| Compound | Space group | System | Theory | Remark | Result |
|---|---|---|---|---|---|
| monoclinic ZrO2 | - | (O_i–Hf_Zr) defect complex, charge -1, spin 1/2, about C1 symmetry, nucleus: O with 3 Zr at 2.05 to 2.16 Å, 2.51 Å from the atom with the most spin | HSE06 | this charge is never the stable one; the sign means little, as η is near 1 | nuclear quadrupole coupling constant of ¹⁷O 0.94 MHz; asymmetry parameter of the electric-field-gradient (EFG) tensor 0.98 |
| hafnon (HfSiO4) | - | Mn_Hf, charge +2, spin 5/2, about Cs symmetry, nucleus: O with 1 Si at 1.72 Å and 1 Mn at 2.07 Å, 2.07 Å from the atom with the most spin | HSE06 | the sign means little, as η is near 1 | nuclear quadrupole coupling constant of ¹⁷O 3.74 MHz; asymmetry parameter of the electric-field-gradient (EFG) tensor 0.93 |
| beta-Ga2O3 | C2/m | Si on Ga's site next to Ti on Ga's site, charge +1, spin 1/2, on the Ga site with 4 O at a mean 1.84 Å and the Ga site with 6 O at a mean 2.00 Å, about Cs symmetry, nucleus: O with 1 Si at 1.65 Å and 1 Ti at 2.08 Å, 2.08 Å from the atom with the most spin | r2SCAN on HSE06 geometries | - | nuclear quadrupole coupling constant of ¹⁷O -3.48 MHz; net spin within the atom's Voronoi cell -0.002 electrons |
| HfZrO4 (hafnium zirconium oxide) | Pc | (W_Hf–Al_Zr) defect complex, polar orthorhombic phase, Hf and Zr in alternate (001) planes, charge -1, spin 1, about C1 symmetry, nucleus: O with 1 W at 2.10 Å, 2 Zr at 2.15 to 2.27 Å and 1 Hf at 2.25 Å, 2.1 Å from the atom with the most spin | r2SCAN on HSE06 geometries | the sign means little, as η is near 1 | nuclear quadrupole coupling constant of ¹⁷O 1.45 MHz |
| anatase (TiO2) | - | Cr_Ti, charge +2, spin 1, about Cs symmetry, nucleus: O with 1 Cr at 1.87 Å and 2 Ti at 2.00 to 2.01 Å, 1.87 Å from the atom with the most spin, mean of 2 alike | r2SCAN on HSE06 geometries | a lower, rearranged state exists; the ground state is unsure | nuclear quadrupole coupling constant of ¹⁷O -3.27 MHz; net spin within the atom's Voronoi cell 0.091 electrons |
| alpha-quartz SiO2 | P3221 | Zr on Si's site next to interstitial Na, charge 0, spin 1/2, about C1 symmetry, nucleus: O with 1 Si at 1.58 Å, 1 Zr at 2.06 Å and 1 Na at 2.14 Å, 2.06 Å from the atom with the most spin | r2SCAN on HSE06 geometries | this charge is never the stable one | nuclear quadrupole coupling constant of ¹⁷O -3.27 MHz; net spin within the atom's Voronoi cell 0.047 electrons |
| cubic Y2O3 | Ia-3 | N on O's site next to a vacancy of Y, charge +1, spin 1/2, on the Y site with 6 O at a mean 2.28 Å, about C1 symmetry, nucleus: O with 4 Y at 2.23 to 2.33 Å, 3.14 Å from the atom with the most spin | r2SCAN on HSE06 geometries | - | nuclear quadrupole coupling constant of ¹⁷O -0.70 MHz; net spin within the atom's Voronoi cell 0.007 electrons |
| monoclinic HfO2 | - | (Cu_i–Sr_Hf) defect complex, charge 0, spin 1/2, about C1 symmetry, nucleus: O with 1 Cu at 1.93 Å and 3 Hf at 2.12 to 2.21 Å, 1.93 Å from the atom with the most spin | PBEsol on HSE06 geometries | the sign means little, as η is near 1 | nuclear quadrupole coupling constant of ¹⁷O -3.51 MHz |
| alpha-Al2O3 | R-3c | Cl on O's site next to F on O's site, charge +1, spin 1/2, about C1 symmetry, nucleus: O with 4 Al at 1.87 to 1.99 Å, 3.9 Å from the atom with the most spin | DD-PBE0 on HSE06 geometries | this charge is never the stable one; the sign means little, as η is near 1 | nuclear quadrupole coupling constant of ¹⁷O 2.61 MHz |
| ZrSiO4 | I41/amd | La on Zr's site next to interstitial H, charge -1, spin 1/2, about C1 symmetry, nucleus: O with 1 Si at 1.60 Å and 2 Zr at 2.15 to 2.20 Å, 2.15 Å from the atom with the most spin | r2SCAN on HSE06 geometries | this charge is never the stable one; the sign means little, as η is near 1 | nuclear quadrupole coupling constant of ¹⁷O -2.53 MHz |
| ZnO (zinc oxide) | - | (N_O–Ga_Zn) defect complex, charge +1, spin 1/2, about Cs symmetry, nucleus: O with 1 Ga at 1.88 Å and 3 Zn at 2.02 to 2.04 Å, 3.03 Å from the atom with the most spin | r2SCAN on HSE06 geometries | - | nuclear quadrupole coupling constant of ¹⁷O -1.83 MHz; net spin within the atom's Voronoi cell 0.013 electrons |
| alpha-quartz GeO2 | - | Al_Ge, charge +1, spin 1, about C2 symmetry, nucleus: O with 1 Al at 1.84 Å and 1 Ge at 1.86 Å, with the most spin, mean of 2 alike | r2SCAN on HSE06 geometries | - | nuclear quadrupole coupling constant of ¹⁷O -10.9 MHz; net spin within the atom's Voronoi cell 0.743 electrons |